Calculated properties

gas-phase reaction Ni(CH2CHCH2)2 → NiH(CH2CHCH2) + CH2CCH2 by ωB97M-V//PBE0-D3(BJ) in PySCF (remark: not checked against measurements) => reaction enthalpy at 298 K 289.1 kJ/mol
gas-phase reaction AlBrCl2 → AlCl2 + Br by r2SCAN-D4//PBE0-D3(BJ) (remark: not checked against measurements) => reaction enthalpy at 298 K 405.5 kJ/mol
gas-phase reaction SeH(OtBu) → Se + tBuOH by PBE0-D3(BJ) (remark: not checked against measurements) => reaction enthalpy at 298 K 96.3 kJ/mol, entropy change of the reaction at 298 K and 1 bar 124 J/(mol K)
gas-phase reaction Ti(OtBu)4 + SiH4 → TiH(OtBu)3 + SiH3(OtBu) by ωB97M-V//PBE0-D3(BJ) (remark: not checked against measurements) => reaction enthalpy at 298 K 68.3 kJ/mol, reaction Gibbs free energy at 298 K and 1 bar 57 kJ/mol, reaction Gibbs free energy at 500 K and 1 bar 48 kJ/mol, reaction Gibbs free energy at 700 K and 1 bar 38 kJ/mol
the gas-phase reaction PhMe → cyclo[CCHCHCHCHCH] + CH3 by r2SCAN-D4//PBE0-D3(BJ) (remark: not checked against measurements) => reaction enthalpy at 298 K 396.4 kJ/mol
the gas-phase reaction Si(OtBu)4 + HF → SiF(OtBu)3 + tBuOH by r2SCAN-D4//PBE0-D3(BJ) (remark: not checked against measurements) => reaction enthalpy at 298 K -38.6 kJ/mol
gas-phase reaction WOBr → WO + Br by r2SCAN+rVV10//PBE0-D3(BJ) (remark: not checked against measurements; spin-orbit coupling is treated only roughly; a ground state's spin is unsure) => reaction enthalpy at 298 K 422.7 kJ/mol
vapor-phase conversion of NbI₅ to Nb(N(CH₃)₂)I4 by ligand exchange with SiH₃N(CH₃)₂ (byproduct SiH₃I) by ωB97M-V//ωB97X-D3(BJ) (remark: not checked against measurements) => enthalpy of reaction at 298 K -53.2 kJ/mol, ΔG_r at 1 bar and 100 °C -53.3 kJ/mol, ΔG_r at 1 bar and 200 °C -53.2 kJ/mol, ΔG_r at 1 bar and 300 °C -53.1 kJ/mol, ΔG_r at 1 bar and 400 °C -53.1 kJ/mol
gas-phase reaction Ru(cymene)(chd) → Ru(chd) + cymene, chd: 1,3-cyclohexadiene, cymene: p-cymene by CCSD(T)//PBE0-D3(BJ) (remark: not checked against measurements) => reaction enthalpy at 298 K 348.8 kJ/mol
gas-phase reaction CH3C(CH3)NCCH → CH3C(CH2)NCCH + H by rev-vdW-DF2//PBE0-D3(BJ) => reaction enthalpy at 298 K 346.0 kJ/mol
gas-phase reaction Al(C2H5)2(hfac) → Al(C2H5)2 + hfac, hfac: hexafluoroacetylacetonate by rev-vdW-DF2//PBE0-D3(BJ) (remark: not checked against measurements) => reaction enthalpy at 298 K 562.9 kJ/mol
the gas-phase reaction Hf(MeCp)2Me(OMe) + H2O → Hf(MeCp)Me(OH)(OMe) + MeCpH by PBE0-D3(BJ) (remark: not checked against measurements) => reaction enthalpy at 298 K 10.5 kJ/mol, entropy change of the reaction at 298 K and 1 bar 65 J/(mol K)
the gas-phase silylation RuCl2(CO)3 + SiH4 → Ru(SiH3)Cl(CO)3 + HCl by CCSD(T)//ωB97X-D3(BJ) (remark: not checked against measurements) => enthalpy of reaction at 298 K -44.7 kJ/mol
gas-phase reaction AlF2I → AlFI + F by r2SCAN+rVV10//PBE0-D3(BJ) (remark: not checked against measurements) => reaction enthalpy at 298 K 626.4 kJ/mol
gas-phase ligand exchange Rh(C2H4)2Cp + AlCl3 → Rh(C2H4)2Cl + AlCpCl2 by r2SCAN-D4//ωB97X-D3(BJ) (remark: not checked against measurements) => enthalpy of reaction at 298 K 137.5 kJ/mol
gas-phase reaction CH3CHCH2 → CH2CH + CH3 by rev-vdW-DF2//PBE0-D3(BJ) (remark: not checked against measurements) => reaction enthalpy at 298 K 417.4 kJ/mol
the gas-phase reaction SiH3Br → SiH2Br + H by optB88-vdW//PBE0-D3(BJ) (remark: not checked against measurements) => reaction enthalpy at 298 K 368.0 kJ/mol
gas-phase reaction Si(tBu)(OMe)3 → SiH(OMe)3 + Me2C=CH2 by ωB97M(2)//PBE0-D3(BJ) (remark: not checked against measurements) => reaction enthalpy at 298 K 111.7 kJ/mol
gas-phase reaction BH2Br → BH2 + Br by CCSD(T)//PBE0-D3(BJ) (remark: not checked against measurements) => reaction enthalpy at 298 K 443.0 kJ/mol
gas-phase reaction Mg(nPr)2 → MgH(nPr) + propene by ωB97M-V//PBE0-D3(BJ) (remark: not checked against measurements) => reaction enthalpy at 298 K 87.3 kJ/mol, reaction Gibbs free energy at 298 K and 1 bar 37 kJ/mol, reaction Gibbs free energy at 500 K and 1 bar -1 kJ/mol, reaction Gibbs free energy at 700 K and 1 bar -39 kJ/mol
gas-phase reaction MoOI2 → MoOI + I by ωB97M-V//PBE0-D3(BJ) (remark: not checked against measurements) => reaction enthalpy at 298 K 289.5 kJ/mol
the gas-phase ligand exchange MoO2Br2 + AlI3 → MoO2BrI + AlBrI2 by r2SCAN-D4//ωB97X-D3(BJ) (remark: not checked against measurements) => enthalpy of reaction at 298 K -5.6 kJ/mol
the gas-phase reaction MoBr5 + NH3 → MoBr4(NH2) + HBr by r2SCAN-D4//PBE0-D3(BJ) (remark: not checked against measurements) => reaction enthalpy at 298 K -0.8 kJ/mol
gas-phase oxidative addition Ru(chd)(CO)2 + HI → RuH(chd)I(CO)2, chd: 1,3-cyclohexadiene by r2SCAN-D4//ωB97X-D3(BJ) (remark: the same calculation in ωB97M-V missed its lab check on transition metals' reaction enthalpies; a species has a lower, rearranged form; the path may end in a higher isomer of the product) => enthalpy of reaction at 298 K -137.5 kJ/mol